Q: What does DFT-r2SCAN give for the zirconium tin platinum selenide ZrSn2PtSe8 (C2/m, no. 12) (remark: doubtful)?
A: The electron band mass is 0.32 m_e.

Task: estimate the LAK result for the gold aluminum titanium oxide AuAlTi2O6 (Pmm2, no. 25).
Answer: electron band mass 2.78 m_e

Q: What does AM05 give for the yttrium indium aluminum oxide YIn2AlO6 (R3, no. 146) (+1.6% [0001] uniaxial strain, lateral dimensions fixed)?
A: The electron band mass is 0.30 m_e.

Task: estimate the DFT-r2SCAN result for a 2D form of hafnium sulfide HfS2.
Answer: electron band mass 0.46 m_e